DFT results

r2SCAN+rVV10 run on Lu-La-Al-O glass (cation ratio Lu:La:Al = 50:39:11) (remark: a learned potential made the glass) finished: density (d) = 7.408 g/cm3, elastic modulus (E) = 108 GPa, mean cation coordination number = 5.97, average bond length = 2.294 angstrom, formation energy = -3.66 eV/atom
r2SCAN+rVV10 run on Si-doped ZrO2 glass (9 cation % Si) (remark: a learned potential made the glass) finished: density (d) = 5.163 g/cm3, elastic modulus (E) = 132 GPa, mean cation coordination number = 6.20, average bond length = 2.098 angstrom, formation energy = -3.59 eV/atom
r2SCAN+rVV10 run on indium silicon tin oxide glass (Si/(In+Si+Sn) = 0.28, Sn/(In+Si+Sn) = 0.15) (remark: a learned potential made the glass) finished: density (d) = 5.603 g/cm3, elastic modulus (E) = 101 GPa, mean cation coordination number = 5.21, average bond length = 2.028 angstrom, formation energy = -2.13 eV/atom
r2SCAN meta-GGA run on non-crystalline Co-Y-Hf (20 at.% Y and 14 at.% Hf, balance Co) (remark: a learned potential made the glass) finished: density (d) = 8.473 g/cm3, mean number of nearest neighbours = 12.1, average bond length = 2.811 angstrom, formation energy = -0.0284 eV/atom
r2SCAN+rVV10 run on zinc tungsten indium oxide glass (W/(Zn+W+In) = 0.13, In/(Zn+W+In) = 0.12) (remark: a learned potential made the glass) finished: density (d) = 6.129 g/cm3, elastic modulus (E) = 84.0 GPa, mean cation coordination number = 4.50, average bond length = 1.988 angstrom, formation energy = -1.74 eV/atom
r2SCAN+rVV10 run on hafnium aluminum scandium yttrium oxide glass (Al/(Hf+Al+Sc+Y) = 0.3, Sc/(Hf+Al+Sc+Y) = 0.17, Y/(Hf+Al+Sc+Y) = 0.13) (remark: a learned potential made the glass) finished: density (d) = 6.445 g/cm3, elastic modulus (E) = 138 GPa, mean cation coordination number = 5.78, average bond length = 2.061 angstrom, formation energy = -3.62 eV/atom
r2SCAN+rVV10 run on indium silicon oxide glass (In0.86Si0.14O1.57) (remark: a learned potential made the glass) finished: density (d) = 6.281 g/cm3, elastic modulus (E) = 103 GPa, mean cation coordination number = 5.41, average bond length = 2.102 angstrom, formation energy = -1.97 eV/atom
r2SCAN+rVV10 run on aluminum yttrium titanium oxide glass (Y/(Al+Y+Ti) = 0.15, Ti/(Al+Y+Ti) = 0.11) (remark: a learned potential made the glass) finished: density (d) = 3.681 g/cm3, elastic modulus (E) = 141 GPa, mean cation coordination number = 5.09, average bond length = 1.930 angstrom, formation energy = -3.34 eV/atom
r2SCAN+rVV10 run on aluminum calcium silicon phosphorus oxide glass (Ca/(Al+Ca+Si+P) = 0.25, Si/(Al+Ca+Si+P) = 0.25, P/(Al+Ca+Si+P) = 0.19) (remark: a learned potential made the glass) finished: density (d) = 2.745 g/cm3, elastic modulus (E) = 78.3 GPa, mean cation coordination number = 4.72, average bond length = 1.922 angstrom, formation energy = -3.07 eV/atom
r2SCAN+rVV10 run on amorphous Ta64La36 oxide (remark: a learned potential made the glass) finished: density (d) = 7.182 g/cm3, elastic modulus (E) = 79.2 GPa, mean cation coordination number = 6.22, average bond length = 2.190 angstrom, formation energy = -3.32 eV/atom
a learned potential run on As-Te-Ge-Se glass (27.5 at.% Te, 18 at.% Ge and 13.5 at.% Se, balance As) finished: mass per unit volume = 4.853 g/cm3, total atomic number density = 32.64 atoms/nm³, mean number of nearest neighbours per atom = 2.817
r2SCAN+rVV10 run on Ge-Se-S glass (45 at.% Se and 7 at.% S, balance Ge) (remark: a learned potential made the glass) finished: density (d) = 4.614 g/cm3, elastic modulus (E) = 28.0 GPa, mean number of nearest neighbours = 2.96, average bond length = 2.478 angstrom, formation energy = -0.139 eV/atom
r2SCAN meta-GGA run on non-crystalline Mo-Ni-Nb (16 at.% Ni and 12 at.% Nb, balance Mo) (remark: a learned potential made the glass) finished: density (d) = 9.636 g/cm3, mean number of nearest neighbours = 12.7, average bond length = 2.839 angstrom, formation energy = 0.229 eV/atom
r2SCAN+rVV10 run on amorphous Si50B33Al17 oxide (remark: a learned potential made the glass) finished: density (d) = 2.201 g/cm3, elastic modulus (E) = 53.6 GPa, mean cation coordination number = 3.67, average bond length = 1.574 angstrom, formation energy = -2.85 eV/atom
r2SCAN+rVV10 run on Te-Se-Si glass (10 at.% Se and 5 at.% Si, balance Te) (remark: a learned potential made the glass) finished: density (d) = 5.450 g/cm3, elastic modulus (E) = 19.5 GPa, mean number of nearest neighbours = 2.27, average bond length = 2.745 angstrom, formation energy = 0.0698 eV/atom
r2SCAN meta-GGA run on non-crystalline Co-B-Fe-Sc (22 at.% B, 18 at.% Fe and 15 at.% Sc, balance Co) (remark: a learned potential made the glass) finished: density (d) = 6.675 g/cm3, mean number of nearest neighbours = 11.9, average bond length = 2.512 angstrom, formation energy = -0.120 eV/atom